SrZnI4 (P21/c), temperature: 300 / Boltzmann equation in PET-MAD, on a structure that the potential relaxed and DFT didn't / average fractional linewidth Γ/ω at room temperature from the phonon BTE with an ML potential: 11.74 %
thallium monosulfide (P6₃/mmc, #194) / r2SCAN+rVV10 / E_form: -0.2 eV/atom [observed: TlS (I4/mcm): formation enthalpy -0.2732 eV/atom (298 K)]
ScRhO₃ (R3c, #161) / DD-RSH-CAM with spin-orbit coupling / calculated bandgap energy: 3.6 eV
beryllium orthovanadate (P4̄, #81), temperature: 300, mass of: Be, mass: 24.3 / Boltzmann equation in the hybrid HSE06, with Be's mass set to 24.3 / orientationally averaged κph at room temperature from the BTE with HSE06 force constants and an artificial mass for one element: 15.39 W m-1 K-1 / maximum directional κ_lat at room temperature from the phonon BTE with HSE06 force constants and an artificial mass for one element: 15.81 W m-1 K-1 / smallest principal value of the HSE06 BTE lattice thermal conductivity tensor at room temperature with the mass of one element artificially altered: 15.18 W m-1 K-1 / HSE06 BTE anisotropy factor of κ_lat (max/min over directions) at room temperature with the mass of one atomic species changed: 1.04 / average isotopically pure lattice thermal conductivity at room temperature (BTE, HSE06, atomic mass of one element changed): 15.41 W m-1 K-1 / average fractional linewidth Γ/ω at room temperature from the HSE06 phonon BTE with a fictitious mass for one atomic species: 1.04 %
LiHoMgWN₄ (Pc, #7) / r2SCAN, for one domain at 0 K / magnitude of d33 along [001]: 153.2 pC/N
SrClF3 (P-6m2) / PBE0 (remark: without LO-TO splitting) / highest optical phonon frequency at Γ: 497 cm-1
rutile hafnium oxide, temperature: 300, grain: 20 / Boltzmann equation in r2SCAN / isotropic average of the lattice thermal conductivity tensor at room temperature (Boltzmann transport, r2SCAN meta-GGA): 26.39 W m-1 K-1 / lattice contribution to the thermal conductivity along the least conducting axis at room temperature, calculated by solving the BTE with the r²SCAN functional: 22.34 W m-1 K-1 / highest-to-lowest directional ratio of lattice thermal conductivity κl at room temperature obtained by solving the BTE with r2SCAN force constants: 1.54 / r2SCAN BTE mode-averaged phonon linewidth normalized by frequency at room temperature: 1.42 % / ratio of coherence conductivity κc to total lattice thermal conductivity κL at room temperature (BTE with the r2SCAN functional): 0.80 % / r²SCAN κl,avg at room temperature and grain size d = 20 nm: 8.9 W m-1 K-1 [observed: HfO2 (phase not stated): thermal conductivity 1.1 W/(m K) (298 K)]
CsRbMgGeTe4 (I-4) / r2SCAN+rVV10 / ρ_calc: 4.37 g/cm^3 / energy relative to the most stable decomposition products: 38 meV/atom / cohesive energy Ec: 3.02 eV/atom
MgWMo2N6 (R3m), (0001) surface / r²SCAN (remark: may be polar) / E_surf: 2.0 J/m2
Rh3Ir5Sb8Se6S2 (R3) / r²SCAN / ρ_calc: 9.73 g/cm^3 / energy relative to the most stable decomposition products: 8 meV/atom / cohesive energy Ec: 4.47 eV/atom
Rh₂Si₃Se₃ (R3̄, #148) / r2SCAN+rVV10 / modulus of elasticity in shear: 75 GPa / Young modulus: 188 GPa
Ga₂SnTe (I4̄2d, #122) / r2SCAN+rVV10 / modulus of elasticity in shear: 27 GPa / Young modulus: 67 GPa
Li₂PdAg₂ (R3̄m, #166) / r²SCAN / ρ(300 K) for 8 nm × 8 nm wire from r2SCAN: 7.0 micro-ohm cm
GaAl₄P₅ (Imm2, #44) / r2SCAN+rVV10 / ρ_calc: 2.71 g/cm^3 / energy relative to the most stable decomposition products: 2 meV/atom / cohesive energy Ec: 4.26 eV/atom
Zr₂B₂N (R3̄m, #166) / r²SCAN / ρ(300 K) for 8 nm × 8 nm wire from r2SCAN: 28.7 micro-ohm cm
CdIn₄Al₂As₄Se₄ (I4̄m2, #119) / r2SCAN+rVV10 / bulk modulus B: 52 GPa
Pd₅SnGe₂ (I4/mcm, #140) / r²SCAN / RMS Fermi velocity vF,rms: 6.25 10⁵ m/s / plasma frequency for light polarized along a: 3.72 eV / b-axis plasma frequency: 3.72 eV / plasma frequency along the c axis: 4.88 eV
MgBeGeO₄ (Pnma, #62) / HSE06 / calculated bandgap energy: 6.2 eV
B31 rhodium germanide / r²SCAN / pressure derivative of the highest zone-centre vibrational frequency: 2.63 cm⁻¹ per GPa / Grüneisen parameter γ of the highest Γ-point mode: 1.60 / pressure derivative of the highest Raman-active phonon frequency: 2.72 cm⁻¹ per GPa / smallest zone-centre mode Grüneisen parameter γi (ω > 50 cm⁻¹): 0.77 / bulk modulus B under hydrostatic conditions: 156 GPa / highest Γ-point phonon frequency without LO–TO splitting: 257 cm-1
Zn₂GaAl (P4/mmm, #123) / r²SCAN / bulk modulus B: 83 GPa
SrCaHgSn (P4/nmm, #129), (100) facet / r²SCAN / E_surf: 0.6 J/m2
Pd₂Pt₈As₃Se₅ (P1, #1) / r²SCAN / magnetic moment per atom: 0.0 μ_B/atom
La₄As₃ (I4/mmm, #139), (112) facet / r2SCAN+rVV10 / electron work function: 3.0 eV
GaAlBi2 (P-4m2), (112) surface / r²SCAN / ionization potential: 4.3 eV